Simulation summary

1. amorphous SiO2 with 4.1 OH/nm², MoO2Cl2 adsorbed on a full inhibitor layer of butyltrihydroxysilane (bound by Si(nBu)(OH)3 + H* → SiC4H11O2* + H2O; 2.8 per nm²), 1.45 nm² surface unit cell: transition-state theory on r2SCAN+rVV10 (remark: not checked against measurements; one patch of a glass that a learned potential made; the slab has a lower form; with estimated vibrations) Arrhenius activation energy of molecular desorption (400 °C) 1.04 eV, log10 of the prefactor of molecular desorption in s⁻¹ (400 °C) 18.0, log10 of the rate constant of molecular desorption in s⁻¹ (250 °C) 8.0, log10 of the rate constant of molecular desorption in s⁻¹ (400 °C) 10.2, log10 of the rate constant of molecular desorption in s⁻¹ (550 °C) 11.6